1. Ga1 N3 Sc1 Y1 (P3m1, No. 156): GGA-PBEsol calculated lowest direct bandgap 1.722 eV
2. iron disulphide (Pa-3, No. 205), with the lattice vectors of RuS2: GGA-PBEsol (remark: doubtful) average nearest-neighbour interatomic distance 2.279 Å, average nearest-neighbor distance at the 6-coordinate Fe site 2.329 Å